Computed values

PBEsol on rescaled r2SCAN geometries gives a pair of substitutional molybdenum (replacing copper) and interstitial oxygen atoms in Cu (space group #225) (108-site supercell, pair separation 1.91 Å, 4 common host neighbors, O coordinated by 5 Cu) (remark: not checked against measurements) an E_bind (> 0 attractive, < 0 repulsive) of 0.730 eV.